First-principles data

Ba5Bi2OSe [P4/mmm] | SevenNet-0+D3(BJ) (machine-learned potential) | formation energy per atom: -1.60 eV atom⁻¹
Ir-Ni compound Ir2Ni [Cmcm] | AM05 | electronic density of states near the Fermi level (within about 0.2 eV): 1.196 states/eV per atom
Ba-Pt-Zn compound BaPtZn3 [Pm-3m] | PBEsol | ν_VRH: 0.339
NaAg3ZrSe2S2 [Cmm2] | PET-MAD-S 1.6+D3(BJ) (machine-learned potential) | formation energy per atom: -0.84 eV atom⁻¹
Ta-Pd compound TaPd12 [Im-3] | r2SCAN | electronic density of states near the Fermi level (within about 0.4 eV): 1.104 states/eV per atom | isotropic shear modulus μ (Hill approximation): 43.78 GPa | E_Hill: 121.0 GPa | elastic stiffness constant C11: 250.9 GPa | elastic stiffness constant C12: 131.2 GPa | elastic stiffness constant C44: 35.46 GPa
ordered In2.5Ga0.5AlNP3 [Cm], under uniaxial strain of -1% in the [001] direction | MACE-MPA-0 (machine-learned potential) | energy relative to the unstrained structure: 0.670 meV per atom | stress along the uniaxial loading direction (positive for tension): -0.992 GPa
Lu-Ru-Al compound Lu3Ru2Al [P4/mmm], biaxially strained by -3.6% in the (001) plane | PBEsol | atomic volume: 18.4 Å3/atom
ordered Cu2HgSn0.5Ge0.5Te4 [Amm2] | revM06 | calculated minimum direct band gap: 1.711 eV
Pd-Au-In compound Pd3Au3In2 [Pmmm], under uniaxial strain of -1.5% in the [001] direction | r2SCAN | energy relative to the unstrained structure: 0.768 meV per atom | stress along the uniaxial loading direction (positive for tension): -0.804 GPa
Cu2MnHfS4 (copper manganese hafnium sulfide) [I-42m], biaxially strained by +2% in the (010) plane | HSE06 | atomic volume: 21.3 Å3/atom
TaCoSi [Cmcm] | PET-OMat-S (machine-learned potential) | atomic volume: 13.3 Å3/atom
Y2Mo2C3 (yttrium molybdenum carbide) [C2/m] | PBEsol | atomic volume: 14.4 Å3/atom
Fe-Cu-Ga compound FeCuGa2 [P4/mmm], under uniaxial strain of -1.2% in the [001] direction | SevenNet-0 (machine-learned potential) | energy relative to the unstrained structure: 0.251 meV per atom | stress along the uniaxial loading direction (positive for tension): -0.505 GPa
Pb3S2Te [P-3m1], ordered P3m1 structure with 17% unlike-atom pairs | mBEEF (remark: doubtful: it includes the strain energy of another functional's geometry) | E_rel (reference: P-3m1 ordering, 33% unlike pairs): -1.098 meV per atom
CaMgAg2Au3 [C2] | r2SCAN+SOC | formation energy per atom: -0.48 eV atom⁻¹
C8H12N4 [P-1], at 1 GPa | r2SCAN+D3(BJ) | maximum distance from C to its first-shell neighbors: 1.529 angstrom | volumetric strain: -7.793 %